First-principles data

Calculations on the reaction Co(tmeda)Cl2* + H* → Co(tmeda)Cl* + HCl* on Al/Co-terminated CoAl(110) (tmeda: tetramethylethylenediamine) with RPBE//rev-vdW-DF2 (remark: this method puts whole depositions too far uphill; may include the slab's own magnetism) yield a surface reaction energy ΔE, each adsorbate in its own cell of 0.78 eV.

Calculations on the reaction CH3CCH2N(CH3)CH3* → N(CH3)2* + CH3CCH2* on Ni/Si-terminated NiSi(111) with rev-vdW-DF2 (remark: not checked against measurements) yield a surface reaction energy ΔE, each adsorbate in its own cell of -0.96 eV.

With ωB97M-V//r2SCAN+rVV10, we obtain for the reaction Si-H* + SiMe3(NMe2) → Si-NMe2* + SiHMe3 (SiMe3(NMe2) = (dimethylamino)trimethylsilane) on Si(100)-(2×1) with H-Si-Si-H surface dimers (one H per dimer atom) (cell footprint 1.18 nm²) (remark: not checked against measurements) a reaction energy from the separated reactants to the adsorbed products of -0.37 eV, a ΔE, separated reactants → separated products of -0.06 eV and a gaseous product desorption energy of 0.32 eV.

With RPBE//rev-vdW-DF2, we obtain for Hf(NH3)Br4* → Hf(NH3)Br3* + Br* on Hf/N-terminated HfN(100) (remark: this method puts whole depositions too far uphill; the program warned about an electronic state) a surface reaction energy ΔE, each adsorbate in its own cell of 0.33 eV.

Calculations on the splitting of surface-bound H2O into surface-bound OH and one H adatom on Ru(0001) with C6H5C2H5 preadsorbed at an areal density of 1.3 nm⁻² (1.59 nm² cell, PhEt: ethylbenzene) with optB88-vdW//rev-vdW-DF2 (remark: not checked against measurements) yield a surface reaction energy ΔE, each adsorbate in its own cell of -0.47 eV.

With rev-vdW-DF2, we obtain for the reaction Ni(CH3NC(CH3)NCH2)(Me-amd)* → Ni(Me-amd)* + CH3NC(CH3)NCH2* on Al/Ni-terminated NiAl(110) (Me-amd: N,N'-dimethylacetamidinate) (remark: this method puts whole depositions too far uphill) a surface reaction energy ΔE, each adsorbate in its own cell of -0.08 eV.

With ωB97M-V//r2SCAN+rVV10, we obtain for the reaction N-H* + Ru(EtCp)2 → N-Ru(EtCp)* + EtCpH (Ru(EtCp)2 = bis(ethylcyclopentadienyl)ruthenium) at a full inhibitor layer of acetic acid (bound by AcOH + NH2* → C2H3O2* + NH3; 4.3 per nm²) on amorphous Si3N4 with 4.3×10¹⁴ cm⁻² NH2 and 4.3×10¹⁴ cm⁻² NH (cell footprint 1.16 nm²) (remark: not checked against measurements; its edge-sharing tetrahedra may be unusually reactive; one patch of a glass that a learned potential made; the slab has a lower form) a reaction energy from the separated reactants to the adsorbed products of 1.47 eV and a ΔE, separated reactants → separated products of 2.26 eV.

Calculations on the reaction Ir(cyclo[CCH2CH2CHCHCH2CH2CH])* → Ir* + cyclo[CCH2CH2CHCHCH2CH2CH]* on Ir(111) precovered with 3.9 O per nm² (1.03 nm² cell) with rev-vdW-DF2 (remark: this method puts whole depositions too far uphill) yield a surface reaction energy ΔE, each adsorbate in its own cell of 0.65 eV.

Calculations on the reaction Hf-N + NH3 → Hf-NH2 + H-N of one molecule with one Hf-N bond in Hf2Si2O5N2 in non-crystalline form (at one 2.01 Å bond picked for a low transition state and for a low product, with the attacked Hf bonded to 4 O and 2 N, and the leaving N to 2 Si and 1 Hf at angles of 121° and 138° to the bond) with PBE0-D3(BJ) on r2SCAN+rVV10 geometries (remark: the same calculation in r2SCAN+rVV10 missed its lab check on reaction energies; a learned potential made the glass; other bonds change too; the search is unsure in glasses with a metal; the attacked bond doesn't fully break) yield an energy change on reaction, starting from the free gas and the gas-free glass (negative when favoured) of -1.55 eV.

Calculations on SiBrCH3* dissociation to CH3* + SiBr* on Mo3Si(110)-Si with RPBE//rev-vdW-DF2 (remark: not checked against measurements) yield a surface reaction energy ΔE, each adsorbate in its own cell of 0.14 eV.

With r2SCAN+rVV10//rev-vdW-DF2, we obtain for the reaction cyclo[C(CH3)CH2CH2CHCH]* → MeCpH* + H* on Rh(111) (MeCpH: 1-methylcyclopentadiene) (remark: not checked against measurements; the slab's lower magnetic state isn't used) a surface reaction energy ΔE, each adsorbate in its own cell of -0.48 eV.

With rev-vdW-DF2, we obtain for C2H4(ads) → 2 CH2(ads) on Mo(321) (remark: not checked against measurements) a surface reaction energy ΔE, each adsorbate in its own cell of 0.11 eV.

With optB88-vdW//rev-vdW-DF2, we obtain for Al(C2H5)F2(ads) → Al(C2H5)F(ads) + F(ads) on Al-terminated γ-TiAl(110) (remark: this method puts whole depositions too far uphill) a surface reaction energy ΔE, each adsorbate in its own cell of 0.45 eV.

Calculations on the surface reaction WOCl4(ads) + SiH3(ads) → WOCl3(ads) + SiH3Cl(ads) on W(110) with RPBE//rev-vdW-DF2 (remark: this method puts whole depositions too far uphill) yield a surface reaction energy ΔE, each adsorbate in its own cell of -0.85 eV.

Calculations on cyclo[CH(SiI)CHCHCHCH]* → cyclo[CH(Si)CHCHCHCH]* + I* on Si-terminated C54-TiSi2(111) with r2SCAN+rVV10//rev-vdW-DF2 (remark: not checked against measurements) yield a surface reaction energy ΔE, each adsorbate in its own cell of -0.15 eV.

With HSE06-D3(BJ)//r2SCAN+rVV10, we obtain for the reaction Mo(NtBu)2(NMe2)2 → Mo(NtBu)2(NMe2)* + NMe2* (Mo(NtBu)2(NMe2)2 = bis(tert-butylimido)bis(dimethylamido)molybdenum) on a-TiO2 (4.1 OH/nm²) (cell footprint 1.46 nm²) (remark: not checked against measurements; one patch of a glass that a learned potential made) a reaction energy from the separated reactants to the adsorbed products of -1.74 eV.

Calculations on the reaction Ru(EtCp)2 → C14H17Ru* + H* (by C-H scission; Ru(EtCp)2 = bis(ethylcyclopentadienyl)ruthenium) at a full inhibitor layer of acetic acid (bound by AcOH + OH* → C2H3O2* + H2O; 5.6 per nm²) on Cu2O(100) with 5.6 bridging OH per nm² (a model of copper's native oxide) (1.43 nm² cell) with optB88-vdW//r2SCAN+rVV10 (remark: not checked against measurements; other bonds change too) yield a reaction energy from the separated reactants to the adsorbed products of 1.50 eV.

Calculations on the reaction Ti(N(CH3)2)(NH3)* → Ti(HN(CH3)2)(NH2)* on N/Ti-terminated TiN(100) with optB88-vdW//rev-vdW-DF2 (remark: this method puts whole depositions too far uphill) yield a surface reaction energy ΔE, each adsorbate in its own cell of -0.07 eV.

With r2SCAN+rVV10, we obtain for the reaction Al (adatom) + Si (top layer) → Al (top layer) + Si (adatom) (an adatom's exchange into the top layer) on clean Si(001)-2×1, strained by −3.0% in its plane (2.22 nm² cell) (remark: not checked against measurements) an energy of the products relative to the reactants of 0.27 eV.

Calculations on the Langmuir–Hinshelwood step H2O* + O* → 2 OH* on the Si termination of Mo5Si3(110) with RPBE//rev-vdW-DF2 (remark: not checked against measurements) yield a surface reaction energy ΔE, each adsorbate in its own cell of -0.38 eV.

Calculations on CH3CCHCCH3* → CH3CCHCCH2* + H* on the Al-terminated RuAl(100) surface with RPBE//rev-vdW-DF2 (remark: not checked against measurements) yield a surface reaction energy ΔE, each adsorbate in its own cell of 0.18 eV.

With RPBE//rev-vdW-DF2, we obtain for CH3CH(CH3)OH* → CH3C(CH3)OH* + H* on Ni(111) (remark: not checked against measurements) a surface reaction energy ΔE, each adsorbate in its own cell of 0.59 eV.

With r2SCAN+rVV10//rev-vdW-DF2, we obtain for the decomposition SiHCl3* → SiCl3* + H* over MnP-structured RhSi (011), Si termination, axes b < a < c (remark: not checked against measurements) a surface reaction energy ΔE, each adsorbate in its own cell of -1.07 eV.

Calculations on the reaction Si-O + H2O → Si-OH + H-O of one molecule with one Si-O bond in HfSiO4 in non-crystalline form (lowest identified by screening such bonds) with r2SCAN on r2SCAN+rVV10 geometries (remark: the same calculation in r2SCAN+rVV10 missed its lab check on reaction energies; a learned potential made the glass; the search is unsure in glasses with a metal) yield an energy change on reaction, starting from the free gas and the gas-free glass (negative when favoured) of -0.77 eV.